According to r2SCAN+U shifted to the HSE06 gap, TlCrF$_4$ (#15) has an index of refraction at 3° to the a-axis for a wavelength of 589 nm of 1.77, a n (λ = 589 nm, E nearly ⊥ ab) of 1.78 and a refractive index for 589 nm light polarised parallel to the b-axis of 1.79. According to r2SCAN+rVV10, Sr$_2$Zn$_2$Bi$_3$ (#63) has an ε$_2$ at 3 eV excluding the intraband (Drude) term of 17 and an ε$_2$ at 5 eV excluding the intraband (Drude) term of 6.2. According to r2SCAN+rVV10, C$_4$H$_{16}$B$_2$N$_2$ (#2) has an elastic tensor component C$_{24}$ of 0.2 GPa, an elastic tensor component C$_{25}$ of -1.0 GPa, an elastic tensor component C$_{26}$ of 0.2 GPa, an elastic tensor component C$_{34}$ of -2.9 GPa, an elastic tensor component C$_{35}$ of -0.4 GPa and an elastic tensor component C$_{36}$ of 1.6 GPa. According to r2SCAN, Y12Co6Bi (Im-3) has a density of states at the Fermi level with spin-orbit coupling of 0.54 per eV per atom.